{"formula": "Cu2CdSiS4", "sg": "I-42m, No. 121", "xc": "r2SCAN", "F_vib(50 K) [meV atom⁻¹]": 41, "F_vib(100 K) [meV atom⁻¹]": 38, "F_vib(200 K) [meV atom⁻¹]": 21, "F_vib(298 K) [meV atom⁻¹]": -6, "F_vib(600 K) [meV atom⁻¹]": -128, "F_vib(1000 K) [meV atom⁻¹]": -348}
{"formula": "MgGeO3", "sg": "P21/m", "xc": "r2SCAN+rVV10", "F_vib(50 K) [meV atom⁻¹]": 78, "F_vib(100 K) [meV atom⁻¹]": 77, "F_vib(200 K) [meV atom⁻¹]": 70, "F_vib(298 K) [meV atom⁻¹]": 57, "F_vib(600 K) [meV atom⁻¹]": -19, "F_vib(1000 K) [meV atom⁻¹]": -172}
{"formula": "AgPS2", "sg": "R-3, No. 148", "xc": "r2SCAN", "F_vib(50 K) [meV atom⁻¹]": 38, "F_vib(100 K) [meV atom⁻¹]": 33, "F_vib(200 K) [meV atom⁻¹]": 13, "F_vib(298 K) [meV atom⁻¹]": -17, "F_vib(600 K) [meV atom⁻¹]": -151, "F_vib(1000 K) [meV atom⁻¹]": -386}
{"formula": "α-Bi2O2(SeO3)", "xc": "r2SCAN+rVV10", "F_vib(50 K) [meV atom⁻¹]": 54, "F_vib(100 K) [meV atom⁻¹]": 50, "F_vib(200 K) [meV atom⁻¹]": 34, "F_vib(298 K) [meV atom⁻¹]": 10, "F_vib(600 K) [meV atom⁻¹]": -103, "F_vib(1000 K) [meV atom⁻¹]": -310}
{"formula": "Pr2Tl", "sg": "Pmmn, No. 59", "xc": "r2SCAN", "F_vib(50 K) [meV atom⁻¹]": 11, "F_vib(100 K) [meV atom⁻¹]": 1, "F_vib(200 K) [meV atom⁻¹]": -36, "F_vib(298 K) [meV atom⁻¹]": -85, "F_vib(600 K) [meV atom⁻¹]": -281, "F_vib(1000 K) [meV atom⁻¹]": -600}
{"formula": "Sr3MnN3", "sg": "Cmcm, No. 63", "xc": "r2SCAN", "F_vib(50 K) [meV atom⁻¹]": 50, "F_vib(100 K) [meV atom⁻¹]": 48, "F_vib(200 K) [meV atom⁻¹]": 34, "F_vib(298 K) [meV atom⁻¹]": 11, "F_vib(600 K) [meV atom⁻¹]": -98, "F_vib(1000 K) [meV atom⁻¹]": -300}
{"formula": "clinopyroxene CaZnGe2O6", "sg": "C2/c", "xc": "r2SCAN", "F_vib(50 K) [meV atom⁻¹]": 69, "F_vib(100 K) [meV atom⁻¹]": 68, "F_vib(200 K) [meV atom⁻¹]": 59, "F_vib(298 K) [meV atom⁻¹]": 43, "F_vib(600 K) [meV atom⁻¹]": -43, "F_vib(1000 K) [meV atom⁻¹]": -211}
{"formula": "SrCaSi", "sg": "Pnma, No. 62", "xc": "r2SCAN", "F_vib(50 K) [meV atom⁻¹]": 28, "F_vib(100 K) [meV atom⁻¹]": 23, "F_vib(200 K) [meV atom⁻¹]": 2, "F_vib(298 K) [meV atom⁻¹]": -30, "F_vib(600 K) [meV atom⁻¹]": -171, "F_vib(1000 K) [meV atom⁻¹]": -419}
{"formula": "Sr4RhTaO8", "sg": "Cmmm, No. 65", "xc": "r2SCAN", "F_vib(50 K) [meV atom⁻¹]": 55, "F_vib(100 K) [meV atom⁻¹]": 53, "F_vib(200 K) [meV atom⁻¹]": 41, "F_vib(298 K) [meV atom⁻¹]": 20, "F_vib(600 K) [meV atom⁻¹]": -83, "F_vib(1000 K) [meV atom⁻¹]": -275}
{"formula": "Dy2O2(SO4)", "sg": "C2/c, No. 15", "xc": "r2SCAN", "F_vib(50 K) [meV atom⁻¹]": 81, "F_vib(100 K) [meV atom⁻¹]": 80, "F_vib(200 K) [meV atom⁻¹]": 70, "F_vib(298 K) [meV atom⁻¹]": 54, "F_vib(600 K) [meV atom⁻¹]": -29, "F_vib(1000 K) [meV atom⁻¹]": -191}
{"formula": "Rb2KTl3Cl6", "sg": "C2/m, No. 12", "xc": "r2SCAN+rVV10", "F_vib(50 K) [meV atom⁻¹]": 14, "F_vib(100 K) [meV atom⁻¹]": 5, "F_vib(200 K) [meV atom⁻¹]": -30, "F_vib(298 K) [meV atom⁻¹]": -76, "F_vib(600 K) [meV atom⁻¹]": -262, "F_vib(1000 K) [meV atom⁻¹]": -569}
{"formula": "Zn2TeO5", "sg": "C2/c, No. 15", "xc": "r2SCAN", "F_vib(50 K) [meV atom⁻¹]": 67, "F_vib(100 K) [meV atom⁻¹]": 65, "F_vib(200 K) [meV atom⁻¹]": 55, "F_vib(298 K) [meV atom⁻¹]": 38, "F_vib(600 K) [meV atom⁻¹]": -50, "F_vib(1000 K) [meV atom⁻¹]": -222}
{"formula": "V2O5", "sg": "Pnma", "xc": "r2SCAN+rVV10", "F_vib(50 K) [meV atom⁻¹]": 77, "F_vib(100 K) [meV atom⁻¹]": 75, "F_vib(200 K) [meV atom⁻¹]": 63, "F_vib(298 K) [meV atom⁻¹]": 44, "F_vib(600 K) [meV atom⁻¹]": -47, "F_vib(1000 K) [meV atom⁻¹]": -220}
{"formula": "CuCr5Se8", "sg": "F-43m, No. 216", "xc": "r2SCAN", "F_vib(50 K) [meV atom⁻¹]": 31, "F_vib(100 K) [meV atom⁻¹]": 28, "F_vib(200 K) [meV atom⁻¹]": 9, "F_vib(298 K) [meV atom⁻¹]": -20, "F_vib(600 K) [meV atom⁻¹]": -153, "F_vib(1000 K) [meV atom⁻¹]": -388}
{"formula": "Ba2SeS", "sg": "Pmmn", "xc": "r2SCAN+rVV10", "F_vib(50 K) [meV atom⁻¹]": 20, "F_vib(100 K) [meV atom⁻¹]": 14, "F_vib(200 K) [meV atom⁻¹]": -12, "F_vib(298 K) [meV atom⁻¹]": -51, "F_vib(600 K) [meV atom⁻¹]": -212, "F_vib(1000 K) [meV atom⁻¹]": -487}
{"formula": "half-Heusler ZrCoSb", "sg": "F-43m, No. 216", "xc": "r2SCAN", "F_vib(50 K) [meV atom⁻¹]": 34, "F_vib(100 K) [meV atom⁻¹]": 32, "F_vib(200 K) [meV atom⁻¹]": 16, "F_vib(298 K) [meV atom⁻¹]": -10, "F_vib(600 K) [meV atom⁻¹]": -133, "F_vib(1000 K) [meV atom⁻¹]": -356}
{"formula": "Zr6Pd7Al16", "sg": "Fm-3m, No. 225", "xc": "r2SCAN", "F_vib(50 K) [meV atom⁻¹]": 41, "F_vib(100 K) [meV atom⁻¹]": 39, "F_vib(200 K) [meV atom⁻¹]": 25, "F_vib(298 K) [meV atom⁻¹]": 1, "F_vib(600 K) [meV atom⁻¹]": -113, "F_vib(1000 K) [meV atom⁻¹]": -322}
{"formula": "Rb2KNi2F7", "sg": "I4/mmm, No. 139", "xc": "r2SCAN+U", "F_vib(50 K) [meV atom⁻¹]": 40, "F_vib(100 K) [meV atom⁻¹]": 37, "F_vib(200 K) [meV atom⁻¹]": 22, "F_vib(298 K) [meV atom⁻¹]": -3, "F_vib(600 K) [meV atom⁻¹]": -121, "F_vib(1000 K) [meV atom⁻¹]": -336}
{"formula": "foordite SnNb2O6", "xc": "r2SCAN", "F_vib(50 K) [meV atom⁻¹]": 64, "F_vib(100 K) [meV atom⁻¹]": 62, "F_vib(200 K) [meV atom⁻¹]": 52, "F_vib(298 K) [meV atom⁻¹]": 35, "F_vib(600 K) [meV atom⁻¹]": -56, "F_vib(1000 K) [meV atom⁻¹]": -231}
{"formula": "LaZnPO", "sg": "P4/nmm, No. 129", "xc": "r2SCAN", "F_vib(50 K) [meV atom⁻¹]": 41, "F_vib(100 K) [meV atom⁻¹]": 38, "F_vib(200 K) [meV atom⁻¹]": 22, "F_vib(298 K) [meV atom⁻¹]": -3, "F_vib(600 K) [meV atom⁻¹]": -122, "F_vib(1000 K) [meV atom⁻¹]": -338}
{"formula": "SrPS4", "sg": "P-1", "xc": "r2SCAN+rVV10", "F_vib(50 K) [meV atom⁻¹]": 45, "F_vib(100 K) [meV atom⁻¹]": 41, "F_vib(200 K) [meV atom⁻¹]": 24, "F_vib(298 K) [meV atom⁻¹]": -3, "F_vib(600 K) [meV atom⁻¹]": -124, "F_vib(1000 K) [meV atom⁻¹]": -342}
{"formula": "RbLaSeS", "sg": "R3m, No. 160", "xc": "r2SCAN+rVV10", "F_vib(50 K) [meV atom⁻¹]": 22, "F_vib(100 K) [meV atom⁻¹]": 17, "F_vib(200 K) [meV atom⁻¹]": -9, "F_vib(298 K) [meV atom⁻¹]": -46, "F_vib(600 K) [meV atom⁻¹]": -202, "F_vib(1000 K) [meV atom⁻¹]": -470}
{"formula": "Ag2HgGeTeSe3", "sg": "Cm, No. 8", "xc": "r2SCAN+rVV10", "F_vib(50 K) [meV atom⁻¹]": 19, "F_vib(100 K) [meV atom⁻¹]": 9, "F_vib(200 K) [meV atom⁻¹]": -23, "F_vib(298 K) [meV atom⁻¹]": -67, "F_vib(600 K) [meV atom⁻¹]": -245, "F_vib(1000 K) [meV atom⁻¹]": -541}
{"formula": "Ba2ZnSnS5", "sg": "Cmc21", "xc": "r2SCAN+rVV10", "F_vib(50 K) [meV atom⁻¹]": 31, "F_vib(100 K) [meV atom⁻¹]": 27, "F_vib(200 K) [meV atom⁻¹]": 7, "F_vib(298 K) [meV atom⁻¹]": -23, "F_vib(600 K) [meV atom⁻¹]": -159, "F_vib(1000 K) [meV atom⁻¹]": -399}
{"formula": "RbPbI3", "sg": "Pnma, No. 62", "xc": "r2SCAN+rVV10", "F_vib(50 K) [meV atom⁻¹]": 8, "F_vib(100 K) [meV atom⁻¹]": -4, "F_vib(200 K) [meV atom⁻¹]": -46, "F_vib(298 K) [meV atom⁻¹]": -100, "F_vib(600 K) [meV atom⁻¹]": -310, "F_vib(1000 K) [meV atom⁻¹]": -649}
{"formula": "ZnV2O6", "sg": "Pbcn, No. 60", "xc": "r2SCAN", "F_vib(50 K) [meV atom⁻¹]": 74, "F_vib(100 K) [meV atom⁻¹]": 73, "F_vib(200 K) [meV atom⁻¹]": 66, "F_vib(298 K) [meV atom⁻¹]": 52, "F_vib(600 K) [meV atom⁻¹]": -25, "F_vib(1000 K) [meV atom⁻¹]": -182}
{"formula": "V2Si2O7", "sg": "Fd-3m", "xc": "r2SCAN+U", "F_vib(50 K) [meV atom⁻¹]": 92, "F_vib(100 K) [meV atom⁻¹]": 91, "F_vib(200 K) [meV atom⁻¹]": 86, "F_vib(298 K) [meV atom⁻¹]": 76, "F_vib(600 K) [meV atom⁻¹]": 15, "F_vib(1000 K) [meV atom⁻¹]": -119}
{"formula": "Ag2S", "sg": "Cmcm", "xc": "r2SCAN", "F_vib(50 K) [meV atom⁻¹]": 20, "F_vib(100 K) [meV atom⁻¹]": 10, "F_vib(200 K) [meV atom⁻¹]": -23, "F_vib(298 K) [meV atom⁻¹]": -68, "F_vib(600 K) [meV atom⁻¹]": -247, "F_vib(1000 K) [meV atom⁻¹]": -546}
{"formula": "Bi3Te2S", "sg": "P-3m1, No. 164", "xc": "r2SCAN+rVV10", "F_vib(50 K) [meV atom⁻¹]": 16, "F_vib(100 K) [meV atom⁻¹]": 7, "F_vib(200 K) [meV atom⁻¹]": -26, "F_vib(298 K) [meV atom⁻¹]": -71, "F_vib(600 K) [meV atom⁻¹]": -253, "F_vib(1000 K) [meV atom⁻¹]": -554}
{"formula": "BaGa2O4", "sg": "Cc, No. 9", "xc": "r2SCAN", "F_vib(50 K) [meV atom⁻¹]": 62, "F_vib(100 K) [meV atom⁻¹]": 59, "F_vib(200 K) [meV atom⁻¹]": 47, "F_vib(298 K) [meV atom⁻¹]": 27, "F_vib(600 K) [meV atom⁻¹]": -70, "F_vib(1000 K) [meV atom⁻¹]": -255}
{"formula": "CrVAsO6", "sg": "P42nm, No. 102", "xc": "r2SCAN+U", "F_vib(50 K) [meV atom⁻¹]": 82, "F_vib(100 K) [meV atom⁻¹]": 82, "F_vib(200 K) [meV atom⁻¹]": 77, "F_vib(298 K) [meV atom⁻¹]": 66, "F_vib(600 K) [meV atom⁻¹]": 1, "F_vib(1000 K) [meV atom⁻¹]": -139}
{"formula": "Na2UF6", "sg": "P-3", "xc": "r2SCAN+U", "F_vib(50 K) [meV atom⁻¹]": 43, "F_vib(100 K) [meV atom⁻¹]": 40, "F_vib(200 K) [meV atom⁻¹]": 26, "F_vib(298 K) [meV atom⁻¹]": 3, "F_vib(600 K) [meV atom⁻¹]": -110, "F_vib(1000 K) [meV atom⁻¹]": -318}